Calculations on B₂FeMn₂ in Cmmm with r²SCAN yield a bulk elastic modulus of 212 GPa. With r²SCAN, we obtain for NpNiAsN in P4/nmm a number of electrons in occupied 6d states per Np atom of 1.9, a centroid of the occupied Np 6d PDOS (EF = 0) of -3.97 eV, a number of electrons in occupied 5f states per Np atom of 3.9, a centroid of the occupied Np 5f PDOS (EF = 0) of -1.19 eV, a number of electrons in occupied 3d states per Ni atom of 8.9 and a centroid of the occupied Ni 3d PDOS (EF = 0) of -2.25 eV.